Relaxed structures from a DFT study of TiCp(NMe2)3 adsorbed on hydroxylated α-Al2O3(0001), with 15.3 bridging OH per nm²

They can include metastable forms and reference structures, such as a clean host or a free molecule. Learned potentials proposed many of the starting structures, and made any amorphous part.

A slab (Al49C11H44N3O84Ti), relaxed in r2SCAN+rVV10 with the first 35 atoms held:
192
Lattice="12.5758 0 0 -6.2879 10.891 0 0 0 31" pbc="T T F"
Al 0.001 0 5
Al 8.085 1.556 5
Al 3.594 3.112 5
Al -0.897 4.668 5
Al 7.187 6.224 5
Al 2.696 7.78 5
Al -1.796 9.335 5
O 11.002 0.59 5.137
O 1.299 1.069 5.137
O 3.871 1.453 5.137
O 6.511 2.146 5.137
O 9.383 2.625 5.137
O -0.621 3.009 5.137
O 2.019 3.702 5.137
O 4.892 4.181 5.137
O 7.464 4.565 5.137
O -2.472 5.258 5.137
O 0.401 5.737 5.137
O 2.972 6.121 5.137
O 5.612 6.814 5.137
O -4.091 7.293 5.137
O -1.519 7.677 5.137
O 1.121 8.369 5.137
O 3.994 8.848 5.137
O 6.565 9.233 5.137
O -3.37 9.925 5.137
O -0.498 10.404 5.137
O 2.074 10.789 5.137
Al 5.391 1.038 6.002
Al 0.899 2.594 6.002
Al 8.984 4.149 6.002
Al 4.492 5.705 6.002
Al 0.001 7.261 6.002
Al -4.49 8.817 6.002
Al 3.594 10.373 6.002
Al 2.697 0.518 6.28
Al 10.78 2.074 6.28
Al 6.288 3.631 6.281
Al 1.797 5.187 6.282
Al -2.693 6.743 6.281
Al 5.39 8.3 6.281
Al 0.899 9.855 6.281
O 4.278 0.066 7.279
O 6.79 0.563 7.276
O 9.6 0.936 7.276
O -0.213 1.62 7.28
O 2.298 2.116 7.277
O 5.105 2.493 7.278
O 7.867 3.181 7.284
O 10.38 3.67 7.277
O 0.614 4.044 7.28
O 3.374 4.734 7.285
O 5.887 5.227 7.281
O 8.696 5.6 7.28
O -1.113 6.285 7.281
O 1.401 6.78 7.283
O 4.202 7.153 7.284
O 6.97 7.845 7.279
O -3.087 8.336 7.277
O -0.281 8.709 7.279
O 2.478 9.403 7.279
O 4.994 9.895 7.274
O -4.769 10.267 7.277
Al 3.593 3.111 8.149
Al -0.899 4.664 8.147
Al 7.183 6.226 8.145
Al 8.088 1.556 8.154
Al 2.692 7.786 8.157
Al -1.789 9.334 8.155
Al -6.282 10.887 8.152
Al 5.392 1.037 8.61
Al 0.896 2.587 8.611
Al 8.974 4.151 8.611
Al 4.48 5.712 8.614
Al 0.007 7.256 8.612
Al -4.482 8.818 8.609
Al 3.595 10.379 8.609
O 3.815 8.742 9.448
O 8.365 0.139 9.451
O 11.193 0.478 9.463
O 1.126 0.959 9.466
O 3.87 1.674 9.456
O 6.691 2.046 9.465
O 9.191 2.526 9.469
O -0.629 3.222 9.458
O 2.192 3.585 9.478
O 4.691 4.083 9.475
O 7.452 4.797 9.475
O -2.296 5.14 9.467
O 0.209 5.625 9.479
O 2.963 6.332 9.494
O 5.791 6.711 9.471
O 8.31 7.186 9.459
O -1.507 7.881 9.471
O 1.31 8.253 9.472
O 6.575 9.462 9.453
O -3.167 9.795 9.464
O -0.674 10.296 9.456
Al 2.72 0.488 10.381
Al 10.774 2.057 10.387
Al 6.274 3.637 10.377
Al 1.78 5.18 10.418
Al -2.685 6.734 10.392
Al 5.399 8.335 10.388
Al 0.922 9.884 10.381
Al 0.003 0.027 10.729
Al 8.058 1.601 10.736
Al 3.547 3.103 10.717
Al -0.934 4.641 10.71
Al 7.178 6.268 10.703
Al 2.717 7.796 10.728
Al -1.764 9.326 10.734
O 6.92 0.476 11.582
H 4.871 0.555 11.638
O 9.597 1.106 11.566
O -0.41 1.549 11.619
O 2.458 1.956 11.608
H 0.329 2.18 11.631
O 5.105 2.69 11.559
O 7.635 3.137 11.627
O 10.505 3.535 11.595
O 0.604 4.226 11.588
O 5.978 5.187 11.619
O 8.689 5.777 11.589
O -1.344 6.144 11.639
O 1.512 6.724 11.637
O 4.247 7.447 11.63
O 6.786 7.786 11.603
O -2.902 8.207 11.615
H 7.525 8.418 11.633
O -0.218 8.975 11.627
O 2.309 9.346 11.568
O 5.139 9.814 11.578
H 3.067 9.952 11.61
O -4.746 10.412 11.558
O -2.19 10.857 11.611
H 8.389 3.752 11.656
O 3.13 4.615 11.653
H 3.961 5.101 11.672
H -0.507 6.618 11.694
H 0.229 8.127 11.737
H 4.687 6.62 11.851
H 7.181 0.102 12.426
H 2.88 1.661 12.419
H -1.711 3.283 12.448
H 5.381 9.449 12.431
H 9.773 1.321 12.481
H 5.31 2.829 12.482
H 0.691 4.408 12.533
H 6.357 4.895 12.454
H 8.801 6.13 12.473
H 1.791 6.497 12.538
H -2.546 7.977 12.477
H -4.57 10.632 12.472
H 3.184 8.252 13.705
H -0.515 8.048 13.793
H -0.691 2.431 13.891
H 1.467 2.4 13.855
H -1.899 5.782 13.907
H 4.052 6.001 14.012
H 1.536 8.627 14.17
H 2.491 3.75 14.307
C 2.449 8.143 14.507
C 1.626 3.166 14.622
H -1.66 3.729 14.643
C -0.741 3.148 14.725
N 0.433 4 14.738
C -0.763 7.504 14.693
C -1.523 6.318 14.767
N 2.237 6.737 14.825
C 3.544 6.103 14.979
H 3.459 5.12 15.441
H 2.833 8.684 15.388
Ti 0.703 5.772 15.528
H -0.819 2.54 15.641
H 1.866 2.658 15.569
H 4.191 6.717 15.623
C -0.366 7.85 16.009
C -1.595 5.929 16.125
H 0.252 8.692 16.284
H -2.075 5.043 16.514
C -0.885 6.881 16.893
N 1.503 5.18 17.19
H 0.429 3.384 17.319
H 2.607 6.943 17.461
C 0.95 4.093 17.963
C 2.219 6.104 18.041
H -0.741 6.852 17.962
H 1.74 3.549 18.502
H 3.067 5.608 18.535
H 0.234 4.449 18.725
H 1.577 6.512 18.841
